DFT results

r2SCAN run on AgMgPO4 (space group I-4, #82) finished: bulk over shear modulus = 3.86, longitudinal sound speed = 5.17 km/s, transverse sound speed = 2.27 km/s, mean sound speed = 2.56 km/s, Debye temperature = 313 K, minimum lattice thermal conductivity = 0.91 W/(m K)
r2SCAN run on LaRhF7 (space group P21/c, #14) finished: computed band gap = 0.57 eV